Simulation summary

| compound | case | method | remark | result |
|---|---|---|---|---|
| melt-quenched amorphous lanthanum hafnium zirconium oxide (Hf/(La+Hf+Zr) = 0.33, Zr/(La+Hf+Zr) = 0.28) | - | r2SCAN+rVV10 | a learned potential made the glass | harmonic heat capacity (100 K) 0.149 J/(g K); harmonic heat capacity (150 K) 0.218 J/(g K); harmonic heat capacity (200 K) 0.269 J/(g K); harmonic heat capacity (250 K) 0.306 J/(g K); harmonic heat capacity (300 K) 0.332 J/(g K); harmonic heat capacity (400 K) 0.363 J/(g K) |
| melt-quenched amorphous In–Ge–As–Te (8 at.% In, 9 at.% Ge, 10 at.% As and 73 at.% Te) | - | r2SCAN+rVV10 | a learned potential made the glass; this method failed its lab check; its conductivities tend to be low | Allen-Feldman thermal conductivity (100 K) 0.123 W/(m K); Allen-Feldman thermal conductivity (150 K) 0.127 W/(m K); Allen-Feldman thermal conductivity (200 K) 0.128 W/(m K); Allen-Feldman thermal conductivity (250 K) 0.129 W/(m K); Allen-Feldman thermal conductivity (400 K) 0.130 W/(m K); Allen-Feldman thermal conductivity (500 K) 0.130 W/(m K) |
| melt-quenched amorphous lanthanum tantalum aluminum oxide (Ta/(La+Ta+Al) = 0.31, Al/(La+Ta+Al) = 0.25) | - | r2SCAN+rVV10 | a learned potential made the glass; this method failed its lab check; its conductivities tend to be low | Allen-Feldman thermal conductivity (600 K) 0.821 W/(m K) |
| melt-quenched amorphous Ge–Te–Se (49 at.% Ge, 28 at.% Te and 23 at.% Se) | - | r2SCAN+rVV10 | a learned potential made the glass; this method failed its lab check; its conductivities tend to be low | Allen-Feldman thermal conductivity at 300 K 0.183 W/(m K); thermal diffusivity at 300 K 0.131 mm²/s |
| amorphous As39Se61 | - | r2SCAN+rVV10 | a learned potential made the glass | electronic dielectric constant 8.52; static dielectric constant 12.5 |
| melt-quenched amorphous SiC (atomic ratio Si:C = 15:85, 2.808 g/cc) | - | r2SCAN+rVV10 | a learned potential made the glass; this method failed its lab check; its conductivities tend to be low | Allen-Feldman thermal conductivity at 300 K 1.47 W/(m K); thermal diffusivity at 300 K 0.716 mm²/s |
| melt-quenched amorphous Si0.831C0.169:H (29 at.% H, 2.250 g/cc) | - | r2SCAN+rVV10 | a learned potential made the glass; the alloy has partly unmixed; this method failed its lab check; its conductivities tend to be low | Allen-Feldman thermal conductivity (100 K) 0.367 W/(m K); Allen-Feldman thermal conductivity (150 K) 0.478 W/(m K); Allen-Feldman thermal conductivity (200 K) 0.544 W/(m K); Allen-Feldman thermal conductivity (250 K) 0.583 W/(m K); Allen-Feldman thermal conductivity (400 K) 0.638 W/(m K); Allen-Feldman thermal conductivity (500 K) 0.652 W/(m K) |
| melt-quenched amorphous SiBON (33.3 at.% Si, 6.3 at.% B, 29 at.% O and 31.4 at.% N) | - | r2SCAN+rVV10 | a learned potential made the glass | mean Born charge (B) 2.06 e; mean Born charge (N) -2.14 e; mean Born charge (O) -1.85 e; mean Born charge (Si) 3.23 e |
| melt-quenched amorphous C:H (16 at.% H, 2.822 g/cc) | - | r2SCAN+rVV10 | a learned potential made the glass; the glass is under strong stress; this method failed its lab check; its conductivities tend to be low | Allen-Feldman thermal conductivity (600 K) 3.08 W/(m K) |
| amorphous Zr64Si36 oxide | - | r2SCAN+rVV10 | a learned potential made the glass | electronic dielectric constant 3.75; static dielectric constant 14.8 |
| melt-quenched amorphous SnO (atomic ratio Sn:O = 33.3:66.7) | vacancy on the O site (VO), average over sites | r2SCAN | the same calculation in HSE06 failed its lab check; a learned potential made the glass; only 1 of 6 sites gave a value | transition level above valence band (0/-2) 2.23 eV |
| melt-quenched amorphous LaSiAlON (23.4 at.% La, 14.3 at.% Si, 2 at.% Al, 47.7 at.% O and 12.7 at.% N) | - | r2SCAN+rVV10 | a learned potential made the glass | harmonic heat capacity (500 K) 0.468 J/(g K); harmonic heat capacity (600 K) 0.487 J/(g K) |